Simulation summary

* beta-calcium tetraborate: r2SCAN0 V/N 8 Å^3/atom